Within HSE, ordered AlAs0.25P0.25Sb0.5 in P-42m, No. 111 (remark: doubtful: it includes the strain energy of another functional's geometry) is found to have an energy relative to the composition-weighted average of Al2AsSb and Al2PSb in their P-4m2 forms of 1.122 meV per atom. Within HSE, ordered AlAs0.125P0.375Sb0.5 in I-4m2, No. 119 (remark: doubtful: it includes the strain energy of another functional's geometry) is found to have an energy relative to the composition-weighted average of Al2AsSb and Al2PSb in their P-4m2 forms of 1.373 meV per atom.